With GGA-PBE, we obtain for monoclinic ordered Mg0.5Hg0.5Se0.75Te0.25 [Pm] a hole effective mass (harmonic mean over directions) of 0.156 m_e.
Calculations on orthorhombic InCdScO4 [Imma] (+3% uniaxial deformation along [100], cell otherwise fixed) with GGA-PBE yield a hole effective mass (harmonic mean over directions) of 2.054 m_e, an E_strained − E_unstrained of 7.611 meV per atom and a σ (uniaxial, tension positive) of 5.965 GPa.
Calculations on trigonal HgPb2S3 [P3m1] with GGA-PBE yield a hole effective mass (harmonic mean over directions) of 0.824 m_e.
With MS2, we obtain for Na2LiInP2 [P-4m2] a hole effective mass (harmonic mean over directions) of 0.305 m_e.
With mBJ, we obtain for rhombohedral GaScMgO4 [R3m] a hole effective mass (harmonic mean over directions) of 1.676 m_e.
With PBEsol+D3, we obtain for hexagonal ordered InSe0.5S0.5 [P63mc] a hole effective mass (harmonic mean over directions) of 0.171 m_e.
Calculations on rhombohedral TiMg2GeO6 [R3] (under 10 GPa) with GGA-PBE yield a hole effective mass (harmonic mean over directions) of 1.530 m_e.
With GGA-PBEsol, we obtain for trigonal Ga4AlBN6 [P3m1] a hole effective mass (harmonic mean over directions) of 0.559 m_e.